When GaTaC2 (R3m) is calculated with SCAN (remark: doubtful: it includes the strain energy of another functional's geometry), the formation energy per atom is 0.22 eV per atom.

We ran DFT (LDA) on a nanosheet of gamma-indium(II) selenide (1 monolayer) (remark: doubtful: it includes the strain energy of another functional's geometry) and found that its formation energy per atom is -0.43 eV per atom.

We ran MACE-MPA-0 (machine-learned potential) on SnHf2O6 (C222) and found that its formation energy per atom is -2.77 eV per atom.

We ran DFT-PBEsol on MgZnF4 (I41md) and found that its formation energy per atom is -2.93 eV per atom.

We ran r2SCAN+D3(BJ)-ATM on GaAlInP3 (P3m1) and found that its formation energy per atom is -0.51 eV per atom.

When Sn2SiGeO8 (Pm) is calculated with DFT (r2SCAN) (remark: doubtful: it includes the strain energy of another functional's geometry), the formation energy per atom is -2.03 eV per atom.

When strontium iron arsenide (SrFe2As2) (I4/mmm) is calculated with WC (remark: doubtful: it includes the strain energy of another functional's geometry), the formation energy per atom is -0.52 eV per atom.

We ran DFT (r2SCAN) on ZrMoN2 (P-6m2) and found that its formation energy per atom is -1.00 eV per atom.

When CdAl2S2O2 (Imma) is calculated with DFT (r2SCAN), the formation energy per atom is -1.73 eV per atom.

In experiments on KCl (sylvite, Fm-3m), the formation enthalpy is -435.9 kJ/mol (298 K). We ran PET-OMAD-S (machine-learned potential) on CsCl-type muriate of potash and found that its formation energy per atom is -1.93 eV per atom.

We ran DFT (LDA) on 1T-titanium(IV) selenide (P-3m1) and found that its formation energy per atom is -1.18 eV per atom.

We ran DFT-PBE on SnGe (Fmmm) and found that its formation energy per atom is 0.15 eV per atom.

When ThP2 (Pnma) is calculated with PET-OMat-S (machine-learned potential), the formation energy per atom is -1.11 eV per atom.

We ran SevenNet-0 (machine-learned potential) on Ta4WTiC6 (C2/m) and found that its formation energy per atom is -0.57 eV per atom.

We ran vdW-DF2 on cesium nickel trichloride (CsNiCl3) (P6_3/mmc) (remark: doubtful: it includes the strain energy of another functional's geometry) and found that its formation energy per atom is -1.60 eV per atom.

We ran PET-OMat-S (machine-learned potential) on Sn3GeHf2N8 (Pm) and found that its formation energy per atom is -0.37 eV per atom.